CoNi₄Cu₃(112̄0) slab [P3m1], 4.9 Å thick film | HSE06 | net spin moment 0.66 μB/atom